1. Cu24Al7Sn (space group I4/mmm), dilute Sn solute: r2SCAN solution energy E_sol of the solute 0.59 eV, E_sol(dopant) at the solubility limit 0.59 eV, dopant relaxation volume 7.9 Å^3, solute-vacancy binding energy 0.27 eV
2. Ti16Ru15Ag (space group Fm-3m), dilute Ag solute: r2SCAN solution energy E_sol of the solute 1.10 eV, E_sol(dopant) at the solubility limit 1.12 eV, dopant relaxation volume 4.3 Å^3, solute-vacancy binding energy 0.10 eV
3. hexagonal Zr₃₅Te (space group #187), dilute limit of Te doping: r2SCAN solution energy E_sol of the solute -1.24 eV, E_sol(dopant) at the solubility limit 1.07 eV, dopant relaxation volume -4.6 Å^3, solute-vacancy binding energy 0.44 eV
4. hexagonal AmY₇B₁₆ (space group #191), dilute limit of Am doping: r2SCAN solution energy E_sol of the solute 1.23 eV, E_sol(dopant) at the solubility limit 1.23 eV, dopant relaxation volume 1.5 Å^3, solute-vacancy binding energy 0.26 eV
5. triclinic PdTa₄₈Si₁₅ (space group #1), dilute limit of Pd doping: r2SCAN solution energy E_sol of the solute 0.29 eV, E_sol(dopant) at the solubility limit 1.10 eV, dopant relaxation volume 4.0 Å^3, solute-vacancy binding energy 0.12 eV
6. hexagonal Zr₃₅Po (space group #187), dilute limit of Po doping: r2SCAN solution energy E_sol of the solute -0.46 eV, E_sol(dopant) at the solubility limit 1.05 eV, dopant relaxation volume 0.7 Å^3, solute-vacancy binding energy 0.46 eV
7. MnTa35N18 (space group Cm), dilute Mn solute: r2SCAN solution energy E_sol of the solute 0.90 eV, E_sol(dopant) at the solubility limit 0.92 eV, dopant relaxation volume -1.8 Å^3, solute-vacancy binding energy 0.44 eV
8. Y16Si11Te (space group P-4), dilute Te solute: r2SCAN solution energy E_sol of the solute -2.38 eV, E_sol(dopant) at the solubility limit 0.62 eV, dopant relaxation volume 6.1 Å^3